Simulation summary

the hexagonal WTaC2 (11-20) surface (P-6m2, #187) (5.9 Å thin film) was studied in HSEsol, where its work function equals 4.4 eV. A neutral S vacancy (next to 1 Al, 2 Cr and 1 Mn) in Mn2Cr3AlS8 (R-3m) (28-atom cell) was studied in vdW-DF-cx (remark: doubtful: the moment doesn't fit the electron count, so bands are partly filled on this k-mesh), where its net spin moment of the cell equals 1.565 μB and its largest spin moment on one atom equals 4.671 μB. Within r2SCAN, a Se dopant on an As site in hexagonal K4Na2AsBi (P-6m2, #187) (substitution level 1/4) (remark: doubtful) is found to have a net spin moment of the cell of 0.498 μB and a largest spin moment on one atom of 0.015 μB. Within PBEsol, the cubic AgPdSrBa (110) surface (F-43m, #216) (16.2 Å thin film) is found to have a surface energy of 0.5 J/m2. Within MACE-MPA-0 (machine-learned potential), C substituting for B in Pd5Cu5B2 (F-43m) (1 in 4) is found to have a substitution energy of 2.3 eV. Within LDA, IrCo2Al (P4/mmm) is found to have a theoretical band gap of 0.0 eV. A Sb dopant on a Mg site (4-fold site) in tetragonal TiMg2O4 (P4122, #91) (substitution level 1/8) was studied in DD-PBE0, where its theoretical gap between filled and empty levels equals 2.313 eV, its net spin moment of the cell equals 1 μB and its largest spin moment on one atom equals 0.441 μB. Within HSE06+D3(BJ), a neutral S monovacancy in trigonal Hf3SSe3Te2 (P3m1, #156) (36-atom supercell, elemental reference states) (remark: doubtful: it includes the strain energy of another functional's geometry) is found to have a formation energy of 5.3 eV. the monoclinic ZnHgCdS3 (100) surface (P21, #4) (12.0 Å thin film) was studied in r2SCAN, where its ionization energy equals 6.1 eV. Within HSE06, a F dopant on an O site (site 2 of 4) in monoclinic Ta2ZrMgO8 (P2, #3) (substitution level 1/16) (remark: doubtful: differences from other cells or methods may come from unequal k-meshes, smearings or other settings) is found to have a largest spin moment on one atom of 0.318 μB. orthorhombic Ga3InTi2Ca (Fmm2, #42) was studied in PBEsol, where its longitudinal speed of sound in a polycrystal equals 5.054 km/s, its transverse speed of sound in a polycrystal equals 2.891 km/s and its elastic Debye temperature equals 362.7 K. tetragonal InIr2Nb2 (P4/mbm, #127) was studied in r2SCAN, where its lattice constant a equals 7.708 Å and its lattice constant c equals 2.939 Å. the orthorhombic AgPt5Ca6 (010) surface (Cmmm, #65) (14.6 Å thin film) was studied in PBEsol, where its work function equals 3.0 eV. Within rVV10, Cl substituting for S (site 2 of 2) in SeS (P212121) (1 in 16) is found to have a theoretical widest gap near the Fermi level of 0.445 eV and a theoretical gap between filled and empty levels of 0.445 eV. Within HSE06, the tetragonal AuMn2Zr3 (110) surface (P4/mmm, #123) (4.5 Å thin film) (remark: doubtful) is found to have a density of states within about 0.2 eV of the Fermi level of 0.583 states/eV per atom. Within HSE06, the tetragonal B3N2As (100) surface (I-4m2, #119) (8.5 Å thin film) (remark: doubtful: the run may have ended in a false, metastable or unconverged electronic or spin state) is found to have a theoretical band gap of 0.0 eV. Within SevenNet-0+D3(BJ) (machine-learned potential), a neutral O interstitial defect in monoclinic GaB2P3 (Cm, #8) (24-atom supercell, elemental reference states) is found to have a formation energy of -1.2 eV. Within HSE06, the monoclinic PbK2SeTe (010) surface (P21/m, #11) (11.3 Å thin film) is found to have an electron affinity of 2.4 eV. Within PET-OMAD-S (machine-learned potential), Y3Ir (Pnma) is found to have a volume of 26 Å³/atom. A neutral Rh-on-Zr antisite in Zr2TiRh3 (Immm) (36-atom cell, from the pure elements) was studied in PBEsol, where its formation energy equals 1.7 eV. A Ga dopant on a Be site in monoclinic Be2Ge2P3As (C2, #5) (substitution level 1/8) was studied in r2SCAN, where its lattice constant a equals 11.77 Å, its lattice constant b equals 5.265 Å, its lattice constant c equals 5.296 Å, its mean distance from the doped site to its 4 nearest neighbours equals 2.352 Å and its change in volume per atom equals 1.619 %. A (100) film of Zn5Ag4 (roughly 8 Å in thickness, a {110} face of the cubic parent, outermost silver substituted with magnesium) was studied in PBEsol, where its mean distance to the nearest neighbour equals 2.642 Å, its height between the outermost atoms equals 6.968 Å and its distance from a replaced site to the nearest atom of the rest of the film equals 2.805 Å. Within r2SCAN, the monoclinic GaLa3O (010) surface (C2/m, #12) (8.7 Å thin film) is found to have a mean distance to the nearest neighbour of 2.557 Å, a distance between the film's outermost nuclei of 6.931 Å and a shortest distance between two atoms of 2.253 Å. A neutral Cu monovacancy (5-fold site) in tetragonal ZnCu3Ca2Ge4 (P-4m2, #115) (30-atom supercell, elemental reference states) was studied in PET-MAD-S 1.6 (machine-learned potential), where its formation energy equals 0.7 eV. Within r2SCAN, a neutral Sc monovacancy (site 1 of 2) in monoclinic In2Sc3YN6 (P2/m, #10) (24-atom supercell, elemental reference states) is found to have a formation energy of 10.2 eV. Within BEEF-vdW, the (11-20) surface of NiAgAl3 (R3m) (7.1 Å film) (remark: doubtful) is found to have a density of states within about 0.2 eV of the Fermi level of 0.495 states/eV per atom. monoclinic Sc2Al2Na4Te3Se5 (Cm, #8) was studied in PBEsol, where its energy of mixing from Na2AlScTe4 and Na2AlScSe4 in the P2/m structure equals 23.28 meV/atom. orthorhombic TiZrLu2O7 (Imma, #74) was studied in PBEsol, where its volume equals 12 Å³/atom. A Cd dopant on an In site in CuAu-ordered InCuS2 (P-4m2, #115) (substitution level 1/8) was studied in PET-OMAD-S (machine-learned potential), where its substitution energy equals 0.2 eV. the orthorhombic V3B3C (001) surface (Cmcm, #63) (5.9 Å thin film) was studied in optB88-vdW, where its density of states within about 0.2 eV of the Fermi level equals 0.551 states/eV per atom. Within r2SCAN, the monoclinic Au2La3Si4 (001) surface (C2/m, #12) (8.3 Å thin film) is found to have a work function of 3.9 eV. Within PBEsol, the hexagonal InCu2Mg (10-10) surface (P63/mmc, #194) (11.3 Å thin film) is found to have a surface energy of 1.4 J/m2.